Simulation summary

At the DFT-r2SCAN level, AuCrSnSe3 (Cmcm) shows a C44 of 19.6 GPa, a C55 of 25.5 GPa and a C66 of 27.0 GPa.